Simulation summary

r2SCAN+U predicts that Y7ScMo8F48 in R-3, #148 has a cell volume per atom of 17.2 Å^3/atom. DFT-r2SCAN predicts that ScMnGe in P-62m has a cell volume per atom of 17.3 Å^3/atom. the study of adsorption in BEEF-vdW (on RPBE's structures) gives the (001) surface of Ta4BeB3 in Pmm2 a BEEF-vdW ensemble spread of the O* binding energy of 0.22 eV. the study of adsorption in the RPA (on RPBE's orbitals and structures) predicts that the (001) surface of Zr2Cd3In3 in Pmmm has a RPA site-preference energy of CO (top minus best other site) of 0.35 eV.